Simulation summary

| formula | symmetry | functional | result |
|---|---|---|---|
| BaNa₃As₂ | Immm | r2SCAN+rVV10 | average Na Bader charge 0.78 e; average Ba Bader charge 1.23 e; average As Bader charge -1.78 e |
| Ga₉Cu₁₁ | C2/m | r2SCAN meta-GGA | average Cu Bader charge -0.19 e; average Ga Bader charge 0.23 e |
| GaFe₆Ge | P4/mmm | r2SCAN meta-GGA | average Fe Bader charge 0.07 e; average Ga Bader charge -0.04 e; average Ge Bader charge -0.38 e |
| SnYF₇ | P2₁/c | r2SCAN meta-GGA | average Y Bader charge 2.46 e; average Sn Bader charge 2.89 e; average F Bader charge -0.76 e |